Simulation summary

HfScCo4Si4 (Cmmm) by LDA (VWN) → D(E) averaged from about 0.4 eV below to about 0.4 eV above EF 0.566 states/eV per atom
rhombohedral ScTi2B6 (scandium titanium boride) (R-3m) by DFT-PBE → D(E) averaged from about 0.4 eV below to about 0.4 eV above EF 0.205 states/eV per atom, mixing energy relative to TiB2 and ScB2 in the P6/mmm structure 8.764 meV per atom
fcc Ag by vdW-DF-cx → D(E) averaged from about 0.4 eV below to about 0.4 eV above EF 0.284 states/eV per atom
cubic HfZr3N4 (hafnium zirconium nitride) (Pm-3m) by DFT-PBEsol → D(E) averaged from about 0.4 eV below to about 0.4 eV above EF 0.321 states/eV per atom, Hill shear modulus 161.8 GPa, modulus of elasticity (Hill average) 406.0 GPa, highest phonon frequency at q = 0 for the cell used in the calculation 508.4 1/cm, mixing energy relative to ZrN and HfN in the Fm-3m structure 0.920 meV per atom, Poisson's ratio (Hill) 0.254
orthorhombic CaSTe4 (Cmcm) by DFT-PBEsol → D(E) averaged from about 0.4 eV below to about 0.4 eV above EF 0.313 states/eV per atom
AlB2-type VB2 (P6/mmm) by DFT (r2SCAN) → D(E) averaged from about 0.4 eV below to about 0.4 eV above EF 0.373 states/eV per atom
AlB2-type LuB2 by TPSS → D(E) averaged from about 0.4 eV below to about 0.4 eV above EF 0.270 states/eV per atom
tetragonal TiNbH4 (titanium niobium hydride) (P4/mmm) by DFT-PBE → D(E) averaged from about 0.4 eV below to about 0.4 eV above EF 0.407 states/eV per atom, Hill shear modulus 55.67 GPa, modulus of elasticity (Hill average) 149.5 GPa, highest phonon frequency at q = 0 for the cell used in the calculation 1359 1/cm, mixing energy relative to TiH2 and NbH2 in the Fm-3m structure -1.209 meV per atom, Poisson's ratio (Hill) 0.343